First-principles data

HSE gives Be on Ga's site next to Mg on Ga's site in wurtzite GaN (space group P63mc) (charge -1, spin 1/2, about C1 symmetry, nucleus: N with 1 Be at 1.83 Å, 2 Ga at 1.96 to 1.97 Å and 1 Mg at 2.21 Å, with the most spin) a ¹⁴N principal hyperfine coupling constant (smallest in magnitude) of -9.89 MHz, an intermediate-magnitude principal value of the ¹⁴N hyperfine tensor of -10.3 MHz, a largest-magnitude principal component of the nitrogen-14 hyperfine interaction of 86.8 MHz and a core-polarization contribution to the ¹⁴N isotropic hyperfine coupling constant of -32.8 MHz.
transition-state theory on HSE06-D3(BJ)//r²SCAN+rVV10 predicts that the reaction Si2H6 → SiH3* + SiH3* (dissociative adsorption) on bare monoclinic-phase HfO2(-111) (1.31 nm² cell) (remark: r2SCAN+rVV10 missed its lab check on barriers; a barrierless path may exist; a higher saddle may lie on the way) has a lg(k/s⁻¹) for passage over the barrier from the adsorbed state at 100 °C of 5.6, a lg(k/s⁻¹) for passage over the barrier from the adsorbed state at 200 °C of 7.3, a lg(k/s⁻¹) for passage over the barrier from the adsorbed state at 300 °C of 8.5 and a lg(k/s⁻¹) for passage over the barrier from the adsorbed state at 400 °C of 9.3.
DD-PBE0 on HSE06 geometries gives a Mo(In)-Si(In) pair in cubic indium oxide (charge +2, spin 1, on the In site with 6 O at a mean 2.19 Å and the In site with 6 O at a mean 2.19 Å, about C1 symmetry, nucleus: In with 6 O at 2.16 to 2.33 Å, 3.41 Å from the atom with the most spin) a C_Q(¹¹⁵In) of 179 MHz and a spin-up minus spin-down electron count in the atom's Voronoi cell of 0.007 electrons.
binary-encounter-Bethe (BEB) theory on G0W0 levels//ωB97X-D3(BJ) gives gaseous IrFCl2 (name: dichlorofluoroiridium) (remark: not checked against measurements) a maximum total ionisation cross section by electron impact of 13.5 Å² and an electron energy at the ionization cross section maximum of 78 eV.
r²SCAN+rVV10 predicts that a C atom (bonded to N and 3 C; C-N 1.46 Å, C-C 1.53 to 1.54 Å) of intact adsorbed Mo(NtBu)2(NMe2)2 on amorphous Al2O3 with 7.2 OH per nm² (coverage 0.45 per nm²) (remark: one small patch, and a learned potential made the glass; the surface is metastable, as it has a lower form; at best metastable, as a reacted form is lower; a bond of the surface opens) has a height above the topmost non-hydrogen atom of the adsorbate-free surface of 2.3 Å.
r²SCAN gives an O atom (bonded to 3 In; 2.83 Å from the defect) at interstitial H (charge -1; as a hydroxyl; nearest metals Ga at 2.6 Å, In at 2.7 Å, In at 2.7 Å, Zn at 2.8 Å and Zn at 2.8 Å) in amorphous In-Ga-Zn-O (In:Ga:Zn = 3:1:2) (remark: such values missed their lab check; a learned potential made the glass; metals trap two of the electrons, and in HSE06 such forms are almost never as stable as charge +1; includes a lasting rearrangement of the glass) an electric quadrupole coupling constant C_Q of the O-17 nucleus of 4.84 MHz and an EFG asymmetry parameter η of 0.59.
r²SCAN gives an excess Ir atom in non-crystalline Zr2Al2O7 (charge 0, mean over cells) (remark: a learned potential made the glass) a QTAIM charge of Ir at the transition state of migration of -0.12 e, a total spin moment at the transition state (TS) of the hop of 1 Bohr magnetons, an Ir nearest-neighbor distance at the top of the migration barrier of 2.00 Å and a host strain energy at the saddle point of the hop of 1.98 eV.
HSE predicts that an As vacancy with added H near the Al2O3/As-terminated GaAs(001) interface (0.7 Å into the GaAs from interface 1, the upper As-terminated (001) face of GaAs against Al2O3) (remark: one site in one model; includes a wider rearrangement of the stack; the defect moves or rebonds away from this site; its depth differs with its charge; not checked against measurements) has a dissociation energy for release of a free H atom, defect charge q = -1 in both initial and final states of 2.82 eV, a H binding energy E_b (free-atom reference, positive if bound, E_F at GaAs midgap) of 3.03 eV and a binding energy relative to an isolated H atom with the Fermi level at the conduction band minimum of GaAs (positive = bound) of 2.82 eV.
HSE06 ΔSCF on r²SCAN+rVV10 geometries predicts that a C atom (bonded to 3 H and C) of intact adsorbed EtSH on bare zinc-blende ZnS(110) (coverage 0.82 per nm²) (remark: not checked against measurements) has a binding-energy shift of the C 1s photoelectron peak relative to C attached to 3 H and one C in gaseous ethanethiol of -0.32 eV.
harmonic transition-state theory on rev-vdW-DF2 predicts that Ir(CH2CHCH2)3* → Ir(CH2CHCH2)2(CH2CHCH)* + H* on Ir(111) already carrying 5.0 × 10¹⁴ O adatoms/cm² (1.61 nm² cell) (remark: this method missed its lab check on clean surfaces' barriers; the barrier may be far too high, as the top wasn't joined to the reactant; the barrier may be too low, as DFT didn't follow the whole path; no saddle, as the path falls straight to the products; may be too fast, as any rise to the separated fragments isn't counted) has a log10 k_f(200 °C) in s⁻¹ of 10.0, a log10 k_f(300 °C) in s⁻¹ of 10.5 and a log10 k_f(400 °C) in s⁻¹ of 10.8.
RPBE//rev-vdW-DF2 gives CH3OH* → CH3O* + H*, Ru(10-15), 2.4 Me-amd nm⁻² precoverage (1.69 nm² cell, Me-amd: N,N'-dimethylacetamidinate) an E_a,rev (from separately adsorbed products) of 0.57 eV.
TASK on r²SCAN geometries gives 4H-SiC (P63mc) with O on 1.56% of the Si sites (7.6×10²⁰ cm⁻³) (periodic array of neutral dopants, site beside 4 C (hexagonal), at the undoped r2SCAN lattice, site symmetry m, no spin-orbit coupling) (remark: not checked against measurements; another form is close in energy, and other methods may prefer it) a fraction of the conduction band edge state on oxygen of 0.7 % and an E_c(minority spin) − E_c(majority spin) of 0.014 eV.
collision-limit rate theory on PBE0-D3(BJ)//ωB97X-D3(BJ) gives the ligand redistribution NbH3Cl2(g) + AlH3(g) → NbH4Cl(g) + AlH2Cl(g) (remark: not checked against measurements; no saddle was found, and the real rate may be far lower; the pair may be trapped as a complex) a base-10 logarithm of an upper limit to the limiting high-pressure rate constant k_∞ in cm³ molecule⁻¹ s⁻¹ at 100 °C of -15.2, a base-10 logarithm of an upper limit to the limiting high-pressure rate constant k_∞ in cm³ molecule⁻¹ s⁻¹ at 200 °C of -13.6, a base-10 logarithm of an upper limit to the limiting high-pressure rate constant k_∞ in cm³ molecule⁻¹ s⁻¹ at 300 °C of -12.6 and a base-10 logarithm of an upper limit to the limiting high-pressure rate constant k_∞ in cm³ molecule⁻¹ s⁻¹ at 400 °C of -11.9.
RPBE gives aluminum interfacial diffusion at the coincidence-lattice interface of Cu(111) against W(110) (matched at 10:8 surface cells, rotated by 5.3°, W strained by -0.3% and -2.3%) (remark: the same calculation in r2SCAN missed its lab check; an idealized interface) a Q along [-101] (formation + migration) of 1.68 eV, a Q along [1-21] (formation + migration) of 1.63 eV, an activation energy in the easiest direction minus the bulk value of -0.01 eV and an activation energy in the easiest direction minus the bulk value, plus the segregation energy of -0.23 eV.
HISS predicts that an Au(Si)-Na(i) pair in diamond cubic silicon (space group Fd-3m, No. 227) (net spin 0 μB at charge 0 and 1 μB at charge -1, in a metastable form at charge 0) (remark: the spin is unsure; a lower electronic state was found; other motions may carry the capture; the carrier changes its orbital on the way; such barriers missed their lab check, and real ones can be far lower) has a non-radiative hole-capture barrier by Marcus theory, starting from charge state -1 of 0.61 eV.
r²SCAN ΔSCF on r²SCAN+rVV10 geometries predicts that a C atom (in CH3; bonded to 3 H, and to Si of the surface) of reacted SiMe3(NHSiMe3) (split into C5H16NSi2 (on N and Si) and CH3 (on Si)) on bare β-Si3N4(0001) (coverage 0.67 per nm²) (remark: its lab check passed, but had no case like this; the surface is metastable, as it has a lower form; other products may be lower) has a C 1s BE (vs. E_vac of the adsorbate-free surface, one-point calibration to experiment) of 289.01 eV.
r²SCAN+rVV10 predicts that the reaction Si-O + CH3OH → Si-OCH3 + H-O of one molecule with one Si-O bond in a-HfSiO4 (at one 1.66 Å bond picked as typical, with the attacked Si bonded to 4 O, and the leaving O to 1 Si and 2 Hf at angles of 100° and 101° to the bond, in the product) (remark: a learned potential made the glass; other bonds change too) has a distance of the departing oxygen atom from the attacked silicon atom of 3.25 Å, a r(Si_attacked–O_molecule) of 1.73 Å, an interatomic distance between the reacting molecule's O and the migrating H of 2.69 Å and an O···H distance (leaving atom to transferred atom) of 0.97 Å.
r²SCAN ΔSCF on r²SCAN+rVV10 geometries gives a surface In atom (bonded to 3 P, and to O of the adsorbate; 2.5 Å below the adsorbate-free surface's top heavy atom) beside intact adsorbed O2 on bare (110) face of InP (coverage 0.68 per nm²) (remark: its lab check passed, but had no case like this; a bond of the surface opens) a XPS chemical shift of In 3d5/2 from the substrate component of 0.15 eV, an initial-state contribution to the In 3d5/2 core-level shift relative to the substrate peak of -0.02 eV and a ΔBE_final(In 3d5/2) vs. substrate peak of 0.17 eV.
r²SCAN with HSE06 band edges gives Ag on Zn's site in MgZn7Se8 (space group F-43m) (an ordered alloy, on the 4b site with 4 Se neighbours at a mean 2.47 Å, with the pure elements as reservoirs) (remark: not checked against measurements) a formation energy with the Fermi level at midgap of 1.78 eV and a defect charge state q (E_F at midgap) of -1 e.
r²SCAN+rVV10 gives the reaction Al* + F* + HI(g) → AlI* + HF(g) at a top Al atom (originally bonded to 5 F) on α-AlF3(11-20) (1.39 nm² cell) (remark: not checked against measurements) a ΔE_rxn for the ligand-uptake step of 0.36 eV.
r²SCAN+rVV10 predicts that the reaction H2 → H* + H* (dissociative adsorption) on bare InAs(110) (1.57 nm² cell) has a d(H–As) at the TS (bond formed) of 1.80 Å, a d(H–In) at the TS (bond formed) of 1.87 Å, a d(H–H) at the TS (bond cleaved) of 1.14 Å and a lower bound on the size of the imaginary frequency along the reaction coordinate at the TS of 1172 cm-1.
GGA-PBEsol gives Ti-doped antipolar orthorhombic Pbca Hf0.25Zr0.75O2 with 3.12% of the cation sites occupied by Ti (stress-free, one quasi-random Zr24Hf7TiO64 cell) (remark: not checked against measurements) an energy difference from the polar Pca2_1 phase, E − E(Pca2_1) of -11.3 meV per formula unit.
r²SCAN predicts that an Al(Ge)-H(i) pair in diamond-cubic germanium (space group Fd-3m, No. 227) (at the measured lattice, charge 0, Cs symmetry, local vibrational mode: the highest of 5, an asymmetric Ge-H-Al stretch) (remark: the cell may be too small; rough, as the stretch pulls hard on its neighbours) has an ω_harm of 2111 cm-1, a vibrational wavenumber in the harmonic approximation using a cell with 64 sites and a single k point of 2045 cm-1 and a harmonic LVM frequency ω after D-for-H substitution at the defect of 1500 cm-1.
optB88-vdW on rev-vdW-DF2 geometries predicts that an ordered monolayer of the amine C4H11N (R-NH2 → RNH2*, R = butyl) on clean (100) facet of TiN (3.2 molecules per nm², 2 per cell) (remark: this kind of calculation missed its lab check; such changes were mostly too negative; noisy by about 0.05 eV; its size may be too small, as electrons can leak through the layer) has a change in work function after coating (Δφ) of -1.43 eV.
r²SCAN+rVV10 gives the short-circuited Ru(0001)/Pca2_1-ZrO2(111)/Ru(0001) heterostructure (6 cation planes thick, hcp Ru strained to fit the film, abrupt single-domain model, polarization counted from cubic fluorite, with 1/2 O removed for each outermost cation at its top interface) (remark: not checked against measurements) a difference in average electron barrier height of the two interfaces (polarization up minus down) of -0.14 eV, a ΔE (P_up state minus P_down state) of -0.11 J/m² and a bias V_TE on the top electrode for degenerate ±P states (linear approximation) of 0.16 V.
r²SCAN gives an O atom (bonded to 3 In; 3.38 Å from the defect) at an O vacancy (charge +2; the missing O was bonded to 3 In; nearest metals In at 2.0 Å, In at 2.5 Å, In at 3.4 Å, In at 3.5 Å and In at 3.7 Å) in amorphous ternary oxide containing indium and zinc in a mole ratio of 2 to 1 (remark: such values missed their lab check; a learned potential made the glass) an electric quadrupole coupling constant C_Q of the O-17 nucleus of 4.27 MHz and an EFG asymmetry parameter η of 0.71.
r²SCAN+rVV10 gives a bilayer of GaSe-type GaInTe2 (Te-In-Ga-Te from the bottom) on GaSe-type GaInTe2 (Te-Ga-In-Te from the bottom) in AbbA BaaB stacking (sites lettered from the bottom, anions in capitals) (remark: not checked against measurements) an E_VBM − E_vac (top-side vacuum, k at 0.15 of Γ→K) of -5.204 eV, a contribution of layer 1 from the bottom to the valence band maximum of 50 %, a contribution of layer 2 from the bottom to the valence band maximum of 50 %, an E_C(M) − E_vac,top of -3.978 eV, a fraction of the CBM state localized on layer 1 from the bottom of 50 % and a fraction of the CBM state localized on layer 2 from the bottom of 50 %.
HSE06 at r²SCAN's lattice gives a C(i) center in 3C-silicon carbide (3C polytype, charge 0, D2d symmetry) (remark: the ground state's spin is unsure) a C–C bond length at the defect of 1.372 Å.
RPBE//rev-vdW-DF2 gives Rh(CO)* on Rh(100) (remark: the same calculation in rev-vdW-DF2 missed its lab check) an E_form using solid Rh and CH4, H2O and H2 gases as references of 1.91 eV.
r²SCAN gives interstitial O near the interface of HfSiO4 on Si(001) (0.8 Å into the amorphous HfSiO4 from interface 2, the lower (001) face of Si against HfSiO4, bonded to 2 Hf at charge 0, bonded to 1 Hf + 1 Si at charge -2) (remark: one site in one model; includes a wider rearrangement of the stack; the defect moves or rebonds away from this site; its depth differs with its charge; the same calculation in HSE06 missed its lab check) a trap energy E_T − E_V for the 0/-2 transition, referenced to the Si valence band of 0.20 eV.
HSE06 ΔSCF on r²SCAN+rVV10 geometries gives an N atom (in C6H18N3Sn; bonded to 2 C and Sn; one of 3 alike) of the adsorbed product of the step N-H* + Sn(NMe2)4 → N-Sn(NMe2)3* + HNMe2 on low-cristobalite SiO2(101) covered with NH2 at an areal density of 4.9 nm⁻² (coverage 0.61 per nm²) (remark: not checked against measurements; one of several forms of this termination; the surface is metastable, as it has a lower form; the product may have lower forms) a N 1s core-level shift relative to N bonded to 2 C and Sn in gas-phase Sn(NMe2)4 of -0.88 eV.
HSE predicts that a Si atom (bonded to 4 O at 1.60 to 1.62 Å; 3.4 Å from the defect's centre; 4.1 Å into the amorphous SiO2 from the interface) at interstitial H (charge +1; 3.3 Å into the amorphous SiO2 from the interface) in a stack of amorphous Al2O3 on amorphous SiO2 (remark: one small model of the interface) has an IAO partial charge on Si in the ground state of 1.85 e.